DFT results

Crystal & Space group & Case & Theory & Remark & Result \\
\hline
AlB2-type HfB2 & P6/mmm & - & G0W0@r2SCAN & a lower bound & quasihole lifetime at 2 eV from one-shot GW 32.9 fs; hole IMFP at 2 eV (G0W0) 25.9 nm \\
Y3ZrN4 & Cmmm & start: r²SCAN & G0W0@r2SCAN & a lower bound & quasihole lifetime at 2 eV from one-shot GW 32.9 fs; hole IMFP at 2 eV (G0W0) 12.0 nm \\
orthorhombic Ag$_{3}$Cd$_{3}$In & Ama2 & start: r²SCAN & G0W0@r2SCAN & - & quasihole lifetime at 2 eV from one-shot GW 13.7 fs; hole IMFP at 2 eV (G0W0) 14.7 nm; inelastic mean free path (IMFP) of 5 eV electrons from G₀W₀ 4.5 nm \\
tetragonal Li$_{5}$Te$_{4}$F & I$\bar{4}$ & start: r²SCAN & G0W0@r2SCAN & - & quasihole lifetime at 2 eV from one-shot GW 1.6 fs; hole IMFP at 2 eV (G0W0) 0.8 nm; inelastic mean free path (IMFP) of 5 eV electrons from G₀W₀ 2.2 nm \\